{"formula": "the gas-phase dissociative ionization e⁻ + HfCl(OMe) → Hf(OMe) + Cl⁺ + 2 e⁻", "xc": "ωB97M-V//ωB97X-D3(BJ)", "remark": "not checked against measurements; the spin-orbit correction may lower a closed shell slightly too much", "thermodynamic threshold (T = 0 K) [eV]": 18.23}
{"formula": "free-standing monolayer 1H-MoS₂ at 6% biaxial tension with two S vacancies, one in each face and as close as possible, plus one adsorbed Pd atom", "xc": "RPBE on r2SCAN+rVV10 geometries", "remark": "not checked against measurements; leaving the opening costs more", "through-plane migration barrier across the sheet from the landing site [eV]": 0.69}
{"formula": "the gas-phase dissociative electron attachment e⁻ + Ru(EtCp)Me(CO) → Ru(EtCp)Me⁻ + CO", "xc": "r2SCAN-D4//ωB97X-D3(BJ)", "remark": "not checked against measurements; a ground state's spin is unsure", "thermodynamic threshold (T = 0 K) [eV]": 1.91}
{"formula": "bare W(110) slab", "case": "surface W atom (bonded to 10 W, and to Si and Cl of the adsorbate; 0.1 Å above the adsorbate-free surface's top heavy atom; one of 2 alike) beside reacted SiHCl3 (split into Cl2HSi (on W) and Cl (on W)), coverage = 0.88/nm2", "xc": "r2SCAN+rVV10", "remark": "other products may be lower", "shortest W–W bond length [Å]": 2.72, "maximum W–W bond length [Å]": 3.23, "bond length between surface W and adsorbate Si [Å]": 2.49, "bond length between surface W and adsorbate Cl [Å]": 2.59}
{"formula": "otherwise H-covered 4H-SiC(000-1) with bilayer steps", "case": "reaction CH3* + H* → CH2* + H2(g) (elimination from an adsorbed fragment; the group's H leaves with the other site's H, and its C atom bonds to that site) at an atom of a step's edge and a top atom bonded to it (Si-CH3 and C-H), 2.62 nm² cell", "xc": "ωB97M-V//r2SCAN+rVV10", "remark": "not checked against measurements", "activation energy barrier (E_a) [eV]": 4.96, "E_a,rev (from adsorbed products) [eV]": 1.66}
{"formula": "wurtzite AlN alloyed with Mg and Si at 8.33% and 8.33% of the cation sites, respectively", "case": "(0001) epitaxial film, -1% biaxial strain, alloy modeled by one Al₄₀Mg₄Si₄N₄₈ SQS", "xc": "r²SCAN", "remark": "not checked against measurements", "unit-cell edge length a [Å]": 3.082, "lattice parameter c [Å]": 5.018}
{"formula": "gas-phase dissociative electron attachment e⁻ + AcOEt → OEt⁻ + CH3CO", "case": "parent molecule: ethyl acetate", "xc": "ωB97M-V//ωB97X-D3(BJ)", "remark": "not checked against measurements", "thermodynamic threshold (T = 0 K) [eV]": 2.62}
{"formula": "In-doped anatase TiO₂ with 2 In on the Ti sublattice and 2 H at interstitial sites per 8 f.u.", "case": "relaxed to zero stress, lowest-energy configuration sampled, SG P1", "xc": "r2SCAN+rVV10", "remark": "not checked against measurements", "normalised weight w_O at the valence band edge": 0.97, "Ti character of the CBM": 0.98}
{"formula": "gaseous W(CO)4(NCMe)⁻", "case": "doublet, anion of: (acetonitrile)tetracarbonyltungsten", "xc": "ωB97X-D3(BJ)", "max Hirshfeld ρ_spin on one CO ligand": 0.25, "Hirshfeld spin population on the acetonitrile ligand": 0.12}
{"formula": "a-In–Ga–Zn–O with cation ratio In:Ga:Zn = 2:1:1", "case": "In atom (bonded to 6 O; 2.82 Å from the defect) at interstitial H (charge +1; as a hydroxyl; nearest metals Zn at 2.5 Å, Ga at 2.5 Å, In at 2.6 Å, Ga at 2.7 Å and In at 2.8 Å)", "xc": "HSE06 on r2SCAN geometries", "remark": "such values missed their lab check, which had only other elements; a learned potential made the glass; the sign means little, as η is near 1", "indium-115 quadrupolar coupling C_Q [MHz]": -107}
{"formula": "thermal ALD of Ir on Ir(111) from IrCl(CO)3, then Zn(C2H5)2", "case": "doses: 10 Pa for 2 s then 100 Pa for 10 s, with 5 s purges", "xc": "a mean-field microkinetic model on RPBE//rev-vdW-DF2 (worse than guessing on published processes)", "remark": "this model missed its lab check; the model has no sink for the precursor's carbon, so any that stays limits growth", "T_low of the atomic layer deposition window, scanned from 50 to 400 °C [°C]": 200}
{"formula": "the gas-phase reaction TiCl3(OiPr) → TiHCl3 + Me2CO", "xc": "CCSD(T)//PBE0-D3(BJ)", "remark": "not checked against measurements", "enthalpy of reaction at 298 K [kJ mol⁻¹]": 251.7}
{"formula": "Al₂La₂I", "sg": "P6₃/mmc", "case": "structure optimized with r2SCAN", "xc": "r2SCAN + SOC + Boltzmann transport with a constant mean free path", "remark": "not checked against measurements; without dispersion, so weakly bound layers or chains may lie too far apart", "three-axis average of the transverse orbital MR at a field-mean free path product of 100 T nm [%]": 2.8, "three-axis average of the transverse orbital MR at a field-mean free path product of 1000 T nm [%]": 81, "orbital LMR at B × MFP = 100 T nm (mean of three axes) [%]": 0.41, "orbital LMR at B × MFP = 1000 T nm (mean of three axes) [%]": 10}
{"formula": "gaseous TaF4(NCO)⁺", "case": "doublet, cation of: tetrafluoro(isocyanato)tantalum", "xc": "ωB97X-D3(BJ)", "highest fluorine atomic spin population (Hirshfeld)": 0.01, "Hirshfeld spin population on the isocyanato ligand": 0.96}
{"formula": "the gas-phase oxidative addition PtCl2(CO) + H2O → PtH(OH)Cl2(CO)", "xc": "CCSD(T)//ωB97X-D3(BJ)", "remark": "the same calculation in ωB97M-V missed its lab check on activation energies; its basis overbinds saddles with such heavy atoms, so the barrier is probably too low", "activation enthalpy at 298 K relative to the separated reactants on the singlet surface [kJ mol⁻¹]": 78.3}
{"formula": "(101) surface of α-cristobalite SiO₂ with a single-silanol density of 4.9 nm⁻²", "case": "Ga atom (in C2H6Ga; bonded to 2 C, and to 2 O of the surface) of the adsorbed product of the step O-H* + GaMe3 → O-GaMe2* + CH4, coverage = 0.61/nm2", "xc": "HSE06 ΔSCF on r2SCAN+rVV10 geometries", "remark": "its lab check passed, but had no case like this; its calibration, in a metal, may not carry over; the product may have lower forms", "Ga 2p3/2 binding energy (referenced to the vacuum level of the adsorbate-free surface, calibrated to one measured line) [eV]": 1123.00}
{"formula": "bond scission of adsorbed CH₂CHCHCH₂O that gives CH₂CHCHCH₂* and O* on ruthenium (101̄5)", "xc": "rev-vdW-DF2", "remark": "not checked against measurements", "energy change of the surface reaction, each species adsorbed on its own [eV]": -1.21}
{"formula": "the asymmetric 70° grain boundary (1 0 1)/(-5 -1 -2) in Os2Al3-type Ru2Al3", "xc": "RPBE", "remark": "not checked against measurements", "grain boundary energy [J/m^2]": 1.31}
{"formula": "CH₃CHCH₂ adsorbed on CoSi₂(110) exposing both Co and Si atoms", "xc": "r2SCAN+rVV10//rev-vdW-DF2", "remark": "the same calculation in rev-vdW-DF2 missed its lab check", "adsorbate binding energy (negative = attractive) [eV]": -1.53, "ΔE_form (ref. CH₄(g) and H₂(g)) [eV]": 1.64}
{"formula": "8-cation-layer unsupported (100) slab of anatase TiO₂ (space group I41/amd)", "case": "2×1 lateral supercell (A = 72 Å²), top and bottom surfaces each carrying 2 NH₃", "xc": "PBEsol on r2SCAN+rVV10 geometries", "remark": "not checked against measurements", "surface energy σ (mean of both faces, relative to the crystal and free NH3 at 0 K) [J/m^2]": 0.37, "total-energy change on adsorption per NH₃ added to the pristine slab (negative if stabilizing) [eV]": -0.724}
{"formula": "shorted thin-film capacitor of wurtzite-structured GaN(0001) with O-terminated IrO₂(101) as top and bottom electrodes", "case": "8 cation planes thick, rutile IrO2 strained to fit the film, single domain, planes counted from the interface that the polarization points away from", "xc": "r2SCAN+rVV10", "remark": "not checked against measurements; the electrode is strained by up to 5.6%; an interface reacted", "DOS at the Fermi level in cation layer 7 [per eV per cation]": 0.0071, "DOS at the Fermi level in cation layer 8 [per eV per cation]": 0.036}
{"formula": "baddeleyite-type HfO₂", "case": "Ni_Hf defect, charge -2, spin 1, about C1 symmetry, nucleus: O with 3 Hf at 2.10 to 2.18 Å and 1 Ni at 2.29 Å, 2.29 Å from the atom with the most spin", "xc": "r2SCAN on HSE06 geometries", "nuclear quadrupole coupling constant of ¹⁷O [MHz]": -0.73, "atomic spin population (Voronoi partitioning) [electrons]": 0.026}
{"formula": "a-In–Ga–Zn–O with cation ratio In:Ga:Zn = 2:1:2", "case": "In atom (bonded to 6 O; 2.53 Å from the defect) at interstitial H (charge -1; as a hydroxyl; nearest metals Zn at 2.4 Å, In at 2.5 Å, Zn at 2.7 Å, Zn at 2.7 Å and In at 2.9 Å)", "xc": "HSE06 on r2SCAN geometries", "remark": "such values missed their lab check, which had only other elements; a learned potential made the glass; metals trap two of the electrons, and in HSE06 such forms are almost never as stable as charge +1; includes a lasting rearrangement of the glass", "indium-115 quadrupolar coupling C_Q [MHz]": -247}
{"formula": "elementary step Ta(NH₂)(HI)I₂(ad) → Ta(NH₂)I₂(ad) + HI(ad) on ε-TaN(101̄1) terminated by N atoms", "xc": "rev-vdW-DF2", "remark": "this method missed its lab check; the saddle is mainly another motion than the bond's breaking; further bonds break past the saddle", "transition-state energy relative to the adsorbed reactant [eV]": 0.07}
{"formula": "SiGe (F-43m) with Sb on 0.926% of the Si sites (2.2×10²⁰ cm⁻³)", "case": "ordered alloy, periodic array of neutral dopants, at the undoped r2SCAN lattice, no spin-orbit coupling", "xc": "LAK on r2SCAN geometries", "remark": "not checked against measurements", "E_F − E_C (undoped host with the same number of electrons in jellium) [eV]": 0.103}
{"formula": "formation of the HfBr₂⁺/O⁻ ion pair in electron collisions with free HfOBr₂ molecules", "xc": "ωB97M-V//ωB97X-D3(BJ)", "remark": "not checked against measurements", "thermodynamic threshold (T = 0 K) [eV]": 13.26}
{"formula": "a-InGaZnO₄ cooled at a rate of 3 × 10¹² K/s", "case": "O atom (bonded to 2 Ga and 1 Zn at 1.83 to 1.93 Å), no defects, quench #7", "xc": "r²SCAN", "remark": "such values missed their lab check; a learned potential made the glass", "¹⁷O quadrupolar coupling constant C_Q [MHz]": 6.03, "electric field gradient asymmetry parameter": 0.40}
{"formula": "antipolar orthorhombic (Pbca) ZrO₂ co-doped with 12.5 cat.% Al and 12.5 cat.% Nb", "case": "relaxed lattice parameters and positions (zero stress), one Zr₂₄Al₄Nb₄O₆₄ SQS, no configurational averaging", "xc": "r2SCAN+rVV10", "remark": "not checked against measurements", "shortest lattice parameter of the pseudocubic cell [Å]": 4.964, "intermediate pseudocubic lattice parameter [Å]": 5.036, "maximum pseudocubic lattice parameter [Å]": 5.190}
{"formula": "Ag_2/ZnO(101̄0) (wurtzite, bare surface)", "case": "lowest-lying isomer found, unreacted with the support", "xc": "HSE06+D3(BJ)//r2SCAN+rVV10", "remark": "the same calculation in r2SCAN+rVV10 missed its lab check", "E_b/n relative to isolated adatoms (positive = attractive) [eV]": 0.77, "detachment energy of one atom to an isolated adatom [eV]": 1.53, "average binding energy per atom of the supported cluster, free-atom reference (positive = bound) [eV]": 1.89}
{"formula": "reaction CH2N(CH2)CHCH* → CH2NCH2* + C2H2* on δ-Ni2Si(100)", "xc": "non-spin-polarized r2SCAN+rVV10//rev-vdW-DF2", "remark": "the same calculation in rev-vdW-DF2 missed its lab check; these minima needn't be the lowest", "forward activation energy from the local minimum immediately preceding the transition state [eV]": 1.040, "E_TS − E(local minimum just after the TS) [eV]": 0.989}
{"formula": "gaseous Si(OMe)⁻", "case": "triplet, anion of: methoxosilicon", "xc": "B2GP-PLYP-D3(BJ)//ωB97X-D3(BJ)", "remark": "the singlet is spin-contaminated, so the true gap is probably about twice this", "E(singlet) − E(triplet) [eV]": 0.18}
{"formula": "β-Si3N4(0001) with 6.0 OH and 6.0 NH per nm²", "case": "reaction O-H* + RuCpEt(CO)2 → O-RuEt(CO)2* + CpH (RuCpEt(CO)2 = dicarbonyl(cyclopentadienyl)(ethyl)ruthenium), 1.50 nm² cell", "xc": "rev-vdW-DF2//r2SCAN+rVV10", "remark": "r2SCAN+rVV10 missed its lab check on barriers; the slab has a lower form", "activation energy from the adsorbed state [eV]": 1.62, "ΔE_TS (vs. separated reactants) [eV]": 1.04}